Simulation summary

r2SCAN meta-GGA gives cleavage along a (0001) plane doped with Mo at Ru sites in ruthenium (Ru) [P6₃/mmc, No. 194] (3.95 Mo atoms/nm² (1 per 4 primitive surface cells), charge-neutral supercell, cleaved between atomic layers 2.13 Å apart) (remark: not checked against measurements) a W_sep(with Mo) − W_sep(pure) per Mo atom for rigid cleavage of 0.07 eV, a maximum traction under rigid separation of 39.6 GPa and a change in peak cohesive stress (σ_max − σ_max,pure)/σ_max,pure of -0.1 %.